Simulation summary

Ge(110) surface covered with adsorbed hydrogen, reaction SiH2Cl2(g) + H* → SiHCl2* + H2(g) (exchange with a surface group; the two bonds swap partners) at a surface Ge atom, 1.36 nm² surface cell by RPBE//r2SCAN+rVV10 (remark: not checked against measurements) -> ΔE‡ (from the adsorbed state) 2.35 eV, ΔETS with reactants at infinite separation as reference 2.48 eV, reverse barrier height with respect to the products in their adsorbed state 2.30 eV, overall energy barrier including desorption (largest rise from any state to a later one) 2.48 eV
Si(111), with one H on each top Si atom, etch step (*Si)3SiH + Br2(g) → (*Si)2SiHBr + *SiBr (Br2 breaking the Si-Si back bond), 1.15 nm² cell by RPBE//r2SCAN+rVV10 (remark: r2SCAN+rVV10 missed its lab check on barriers; a lower path may exist) -> barrier height measured from the adsorbed state 1.09 eV, saddle-point energy relative to the separated reactants 1.19 eV, largest cumulative energy rise between any state and a later one on the reaction pathway 1.32 eV
amorphous MoO3 with 4.1 OH per nm² (a model of molybdenum's native oxide), reaction O-H* + MoO2Br2 → O-MoO2Br* + HBr, 1.46 nm² cell by ωB97M-V//r2SCAN+rVV10 (remark: r2SCAN+rVV10 missed its lab check on barriers; from a constrained structure, not a true saddle; one patch of a glass that a learned potential made) -> barrier height measured from the adsorbed state 1.02 eV, ΔE‡ relative to the separated reactants 0.31 eV
H-terminated Si0.75Ge0.25(001)-(2×1) at the in-plane lattice parameter of Si (−1.0% strain), reaction H* + H* → H2(g) (recombinative desorption) at the two atoms of one dimer (Ge-H and Ge-H), 2.36 nm² surface cell by r2SCAN+rVV10 (remark: this method missed its lab check on barriers; one random arrangement of the alloy) -> activation energy barrier (Ea) 2.27 eV, reverse barrier height with respect to the products in their adsorbed state 0.83 eV